First-principles data

formula; symmetry; case; theory; remark; result
reaction of adsorbed acac with adsorbed O to give adsorbed CH₃C(O)CHC(CH₂)O and OH on Rh(111); -; acac: acetylacetonate; harmonic transition-state theory on optB88-vdW//rev-vdW-DF2; the same calculation in rev-vdW-DF2 missed its lab check on barriers; "log10 of the forward reaction rate per site in s⁻¹ at unit coverages and 200 °C 2.5; log10 of the forward reaction rate per site in s⁻¹ at unit coverages and 300 °C 4.4; log10 of the forward reaction rate per site in s⁻¹ at unit coverages and 400 °C 5.8; base-10 logarithm of the per-site reverse rate constant in s⁻¹ at 300 °C and unit coverages 3.7"
amorphous mixed oxide of indium, gallium and zinc in the atomic proportions 1:2:1; -; "O atom (bonded to 3 Ga; 3.01 Å from the defect) at interstitial H (charge -1; as H on metal; nearest metals Ga at 1.5 Å, Ga at 2.7 Å, In at 2.8 Å, Ga at 3.0 Å and Ga at 3.0 Å)"; DFT-r2SCAN; "such values missed their lab check; a learned potential made the glass; usually not the lowest form at this charge; includes a lasting rearrangement of the glass"; "nuclear quadrupole coupling constant C_Q of ¹⁷O 5.95 MHz; asymmetry ηQ of the quadrupole coupling tensor 0.24"
silicon carbide (SiC); F4̄3m; Se_Si at the (110) APB, after shear displacement parallel to the boundary plane, starting from the ideal structure, defect charge q = 0; HSE06 on r2SCAN geometries; "not checked against measurements; the reference site may not be converged; the charge may not stay on the guest"; segregation energy at the site closest to the fault plane (negative = bound) -2.080 eV
amorphous SiO₂ surface with an OH density of 4.1 nm⁻²; -; "reaction O-H* + Mo(NtBu)2(NMe2)2 → O-Mo(NtBu)2(NMe2)* + HNMe2 (Mo(NtBu)2(NMe2)2 = bis(tert-butylimido)bis(dimethylamido)molybdenum) at a full inhibitor layer of bis(dimethylamino)dimethylsilane (bound by SiMe2(NMe2)2 + H* → SiC4H12N* + C2H7N; 2.1 per nm²), less one molecule per cell,, A = 1.45 nm² per cell"; HSE06-D3(BJ)//r2SCAN+rVV10; "not checked against measurements; from a constrained structure, not a true saddle; one patch of a glass that a learned potential made; the reference layer relaxed to a lower form; the slab has a lower form"; "TS energy relative to separated reactants -0.57 eV; barrier height measured from the adsorbed state 0.43 eV"
amorphous InGaZnO₄ (a-InGaZnO₄); -; "Zn atom (bonded to 4 O; 3.27 Å from the defect) at an O vacancy (charge +2; the missing O was bonded to 1 In and 3 Zn; nearest metals Zn at 2.2 Å, In at 2.2 Å, Zn at 2.4 Å, Zn at 2.5 Å and Zn at 3.3 Å)"; HSE06 on r2SCAN geometries; "such values missed their lab check; a learned potential made the glass"; ⁶⁷Zn quadrupole coupling constant (C_Q) 10.4 MHz
β-gallia; -; substitutional N on the O site, oxygen site having 3 gallium neighbours, mean distance 1.91 Å, excess of spin-up over spin-down worth 0 μB at charge +3 and 1 μB at charge +2, charge +3 relaxed to a metastable form; HISS; "one charge is never the lowest (negative U); a lower electronic state was found; the host also self-traps holes; such values missed their lab check"; vertical photoionisation energy for hole release from charge state +3 2.87 eV
gaseous GeHBr2; -; name: dibromogermyl radical; ωB97M-V//ωB97X-D3(BJ); not checked against measurements; "vertical IE 8.94 eV; adiabatic ionisation potential (AIP) 7.94 eV; vertical EA 2.28 eV; adiabatic electron affinity (AEA) 3.15 eV; VDE of the anion 3.71 eV"
amorphous mixed oxide of indium, gallium and zinc in the atomic proportions 2:2:1; -; Ga atom (bonded to 5 O at 1.90 to 2.02 Å), quenched sample no. 3, free of defects; HSE06 on r2SCAN geometries; "such values missed their lab check; a learned potential made the glass"; C_Q (e²qQ/h) of ⁷¹Ga 10.2 MHz
cubic boron phosphide; -; substitutional Si on the B site, defect charge of +1; DFT-HSE06; -; "Si-P bond length (4 nearest P atoms) 2.16 Å; force constant k of the Si–P stretch (4 nearest P atoms) 15.2 eV/Å²"
clean Cu(111); -; "reaction Mo(NtBu)2(NMe2)2 → C12H29MoN4* + H* (by C-H scission; Mo(NtBu)2(NMe2)2 = bis(tert-butylimido)bis(dimethylamido)molybdenum), 1.48 nm² surface unit cell, gas-phase pressure of 10 Pa"; transition-state theory on rev-vdW-DF2//r2SCAN+rVV10; "this method missed its lab check on sticking probabilities; assumes that the H is carried off; with estimated vibrations"; "log₁₀ of the net reaction rate per surface site (s⁻¹) at 150 °C, side reactions ignored -2.4; log₁₀ of the net reaction rate per surface site (s⁻¹) at 250 °C, side reactions ignored -2.9; log₁₀ of the net reaction rate per surface site (s⁻¹) at 350 °C, side reactions ignored -3.2; log₁₀ of the net reaction rate per surface site (s⁻¹) at 450 °C, side reactions ignored -3.4"
amorphous mixed oxide of indium, gallium and zinc in the atomic proportions 1:1:4; -; "Ga atom (bonded to 4 O; 3.42 Å from the defect) at an O vacancy (charge +2; the missing O was bonded to 1 In, 1 Ga and 2 Zn; nearest metals Zn at 1.7 Å, Zn at 2.1 Å, Ga at 2.3 Å, In at 2.7 Å and Zn at 3.1 Å)"; DFT-r2SCAN; "such values missed their lab check; a learned potential made the glass; the sign means little, as η is near 1"; "C_Q (e²qQ/h) of ⁷¹Ga -18.2 MHz; asymmetry ηQ of the quadrupole coupling tensor 1"
NiO(100) at zero adsorbate coverage; -; "etch step *Ni + *OH + HBr(g) → *Ni-Br + H2O(g) (HBr turning OH into H2O; once the site has reacted with 1 HBr), surface area of 1.38 nm² per cell"; HSE06-D3(BJ)//r2SCAN+rVV10; "not checked against measurements; includes a rearrangement after desorption; no Hubbard U"; ΔE_des of the gaseous product -0.19 eV
HfO₂ in the tetragonal P42/nmc structure with Ba replacing 3.12% of the cations, charge-balanced by vacancies on 1.56% of the O sites; -; Hf₃₁BaO₆₃ SQS supercell, one configuration, matched to the polar phase's (111) plane at +1% biaxial strain, own lowest-energy orientation; DFT-r2SCAN; "the same calculation in r2SCAN+rVV10 missed its lab check; the tetragonal cell is distorted, and is tetragonal only on average"; energy relative to the polar orthorhombic Pca2_1 film 50.2 meV per formula unit
amorphous MoO3 with 4.1 OH per nm² (a model of molybdenum's native oxide); -; (benzene)(1,3-cyclohexadiene)ruthenium adsorbed, 1.46 nm² cell, gas at 10 Pa; transition-state theory on optB88-vdW//r2SCAN+rVV10; "not checked against measurements; one patch of a glass that a learned potential made"; log10 θeq of the intact molecule at 250 °C, neglecting reactions 0.0
InP (F-43m) with Mg on 1.56% of the In sites (3.1×10²⁰ cm⁻³); -; periodic array of neutral dopants, at the undoped r2SCAN+rVV10 lattice, no spin-orbit coupling; DFT-r2SCAN; the same calculation in HSE06 missed its lab check; "ΔEBM (pristine host, rigid-band model, equal hole density) 0.214 eV; Drude effective mass for an equal density of holes in the rigid bands of the undoped host 0.496 m_e; bare plasma energy for the same number of holes in the rigid bands of the undoped host 0.923 eV"
3-atom Cu cluster on chlorinated monoclinic HfO2(-111), with 2.3 terminal Cl and 6.9 bridging Cl per nm²; -; most stable isomer identified, with any surface reaction; DFT-PBEsol; "the same calculation in r2SCAN+rVV10 missed its lab check; it reacts with the surface, and a lower structure may well be missing; the program warned about an electronic state"; "binding energy per atom relative to isolated adatoms (positive = bound) 0.66 eV; per-atom energy with the bulk metal as zero 1.46 eV; binding energy per atom relative to free atoms (positive = bound) 2.62 eV"